{"compound": "Er2Ni2Pb", "space_group": "Cmmm", "method": "r2SCAN meta-GGA", "average Bader charge of Er [e]": 1.50, "average Bader charge of Ni [e]": -1.00, "average Bader charge of Pb [e]": -1.00}